DFT results

With hybrid DFT (HSE06), we obtain for a neutral Si vacancy (site 1 of 3) in Ti13Si3 (Pmm2) (32-atom cell) an average DOS within approximately ±0.4 eV of the Fermi level of 0.606 states/eV per atom.
Calculations on neutral Ge on the Sn site (Ge_Sn) (next to 4 Ge) in Sn2Si5C2Ge5 (P1) (calculated in a cell of 28 atoms) with SOGGA yield an average DOS within approximately ±0.4 eV of the Fermi level of 0.117 states/eV per atom.
With hybrid DFT (HSE06), we obtain for Pd6NiAg (P4/mmm) (remark: doubtful: the cells may be in different spin or electronic states, so their differences needn't come from the stated change) an average DOS within approximately ±0.4 eV of the Fermi level of 0.459 states/eV per atom, a spin polarisation near the Fermi level of -51.22 % and a maximum atom-resolved spin moment of 1.437 μ_B.
With TM, we obtain for an Al atom occupying a Zn lattice site (Al_Zn) (next to 4 Hf, 4 Y and 3 Zn) in Y2Hf3Zn2 (R3m) (1 out of 8) an average DOS within approximately ±0.4 eV of the Fermi level of 0.718 states/eV per atom.
With hybrid DFT (HSE06), we obtain for an As atom occupying a Si lattice site (As_Si) (site 4 of 4) in La2NiCuSi4 (C2) (1 out of 16) an average DOS within approximately ±0.4 eV of the Fermi level of 0.229 states/eV per atom.
With r2SCAN+SOC, we obtain for a Te atom occupying an As lattice site (Te_As) (next to 3 B and 1 In) in InB5P3As3 (Cm) (1 out of 9) an average DOS within approximately ±0.4 eV of the Fermi level of 0.173 states/eV per atom.
Calculations on LaTa2Ru3 (P4/mmm) with DFT (PBEsol) yield an average DOS within approximately ±0.4 eV of the Fermi level of 0.612 states/eV per atom.
With hybrid DFT (HSE06), we obtain for ZrMoAl6 (P4/mmm) an average DOS within approximately ±0.4 eV of the Fermi level of 0.196 states/eV per atom.
Calculations on a P atom occupying a C lattice site (P_C) (site 4 of 6) in Nb2W3MoC6 (Pmm2) (16.7% P doping) with DFT (r2SCAN) yield an average DOS within approximately ±0.4 eV of the Fermi level of 0.338 states/eV per atom.
With DFT (r2SCAN), we obtain for an O atom occupying a C lattice site (O_C) (site 1 of 2) in Ti5C3P2 (R-3m) (1 out of 12) an average DOS within approximately ±0.4 eV of the Fermi level of 0.375 states/eV per atom.
With DFT (PBEsol), we obtain for CdSn2ZnTe4 (P-1) an average DOS within approximately ±0.4 eV of the Fermi level of 0.289 states/eV per atom.
Calculations on Sc2Pd3Al (P-3m1) with r2SCAN+SOC yield an average DOS within approximately ±0.4 eV of the Fermi level of 0.524 states/eV per atom.
Calculations on a Fe atom occupying a vanadium lattice site (Fe_V) (site 4 of 5) in V12AuSi3 (Pmmm) (1 out of 24) with hybrid DFT (HSE06) yield an average DOS within approximately ±0.4 eV of the Fermi level of 0.737 states/eV per atom.
Calculations on a F atom occupying an O lattice site (F_O) (site 4 of 8) in HfTa2TiO8 (Cm) (1 out of 24) with DFT (r2SCAN) yield an average DOS within approximately ±0.4 eV of the Fermi level of 0.137 states/eV per atom.
With hybrid DFT (HSE06), we obtain for neutral Cu on the Pd site (Cu_Pd) (next to 11 Cu and 1 Pd) in Pd3Cu13 (Amm2) (calculated in a cell of 32 atoms) an average DOS within approximately ±0.4 eV of the Fermi level of 0.205 states/eV per atom.
With r2SCAN+SOC, we obtain for a neutral Ru vacancy (V_Ru) in La5Ru2Au (Fmmm) (calculated in a cell of 32 atoms) an average DOS within approximately ±0.4 eV of the Fermi level of 0.955 states/eV per atom.
Calculations on neutral Ti on the Ni site (Ti_Ni) in TiNiZnIn (F-43m) (calculated in a cell of 32 atoms) with DFT (PBEsol) yield an average DOS within approximately ±0.4 eV of the Fermi level of 0.550 states/eV per atom.
With DFT (r2SCAN), we obtain for a Se atom occupying a Te lattice site (Se_Te) (site 2 of 2) in Sn2AsTe (P-3m1) (1 out of 9) an average DOS within approximately ±0.4 eV of the Fermi level of 0.428 states/eV per atom.
With hybrid DFT (HSE06), we obtain for Bi substituting for Sn in HfRh6Sn (P4/mmm) (1 in 4) an average DOS within approximately ±0.4 eV of the Fermi level of 0.454 states/eV per atom.
Calculations on B1 zirconium nitride with optB88-vdW yield an average DOS within approximately ±0.4 eV of the Fermi level of 0.322 states/eV per atom.
With DFT (PBEsol), we obtain for Ta17VN9 (Cm) an average DOS within approximately ±0.4 eV of the Fermi level of 0.393 states/eV per atom.
With hybrid DFT (HSE06), we obtain for neutral Cu on the Ga site (Cu_Ga) (site 3 of 3) in Sr2IrCu3Ga4 (P-4m2) (calculated in a cell of 30 atoms) an average DOS within approximately ±0.4 eV of the Fermi level of 0.388 states/eV per atom.
With DFT (LDA), we obtain for Ti2Pt9Ge (P4/mmm) an average DOS within approximately ±0.4 eV of the Fermi level of 0.630 states/eV per atom.
With hybrid DFT (HSE06), we obtain for neutral La on the Co site (La_Co) in LaRuCoB2 (I-4m2) (calculated in a cell of 25 atoms) an average DOS within approximately ±0.4 eV of the Fermi level of 0.300 states/eV per atom.
With r2SCAN+SOC, we obtain for a neutral H interstitial defect (H_i) in NbPt6Sn (P4/mmm) (calculated in a cell of 32 atoms) an average DOS within approximately ±0.4 eV of the Fermi level of 0.576 states/eV per atom.
With DFT (r2SCAN), we obtain for a neutral Au-on-Sn antisite in AuSn2Sb (R-3m) (28-atom cell) an average DOS within approximately ±0.4 eV of the Fermi level of 0.451 states/eV per atom.
With DFT (PBEsol), we obtain for HfTa2WC4 (R3m) an average DOS within approximately ±0.4 eV of the Fermi level of 0.306 states/eV per atom.
With DFT (PBEsol), we obtain for a neutral C interstitial defect (C_i) in Ca3Pd2Au (Cmmm) (calculated in a cell of 24 atoms) an average DOS within approximately ±0.4 eV of the Fermi level of 0.427 states/eV per atom.
Calculations on BaNi3 (P6_3/mmc) with DFT (r2SCAN) yield an average DOS within approximately ±0.4 eV of the Fermi level of 1.030 states/eV per atom.
Calculations on a Ga atom occupying a Zn lattice site (Ga_Zn) (site 2 of 3) in Sr2Zn4AlSn3 (C222) (1 out of 12) with HSEsol yield an average DOS within approximately ±0.4 eV of the Fermi level of 0.189 states/eV per atom.
Calculations on Pd4Au2Cu5 (C2/m) with r2SCAN+SOC yield an average DOS within approximately ±0.4 eV of the Fermi level of 0.388 states/eV per atom.
Calculations on Nb3VGa2C2 (P3m1) with DFT (PBEsol) yield an average DOS within approximately ±0.4 eV of the Fermi level of 0.451 states/eV per atom.